Calculated properties

According to r²SCAN, orthorhombic Mg₈PtIn₂ in Immm, orthorhombic has a plasma frequency ωp of 5.20 eV, a Fermi velocity vF (rms) of 8.28 ×10⁵ m/s, a product of electrical resistivity ρ and carrier mean free path λ of 16.2 ×10⁻¹⁶ Ω m², a lowest plasma frequency ωp of 4.92 eV, a maximum plasma frequency of 5.40 eV and an electrical resistivity times electron mean free path (ρ·λ) for transport along the best axis of 15.5 ×10⁻¹⁶ Ω m².
At the r²SCAN level, orthorhombic Y₂Au₅Zn₃ in Cmc2₁, orthorhombic shows a plasma frequency ωp of 3.42 eV, a Fermi velocity vF (rms) of 4.44 ×10⁵ m/s, a product of electrical resistivity ρ and carrier mean free path λ of 20.1 ×10⁻¹⁶ Ω m², a lowest plasma frequency ωp of 2.22 eV, a maximum plasma frequency of 4.53 eV and an electrical resistivity times electron mean free path (ρ·λ) for transport along the best axis of 12.0 ×10⁻¹⁶ Ω m².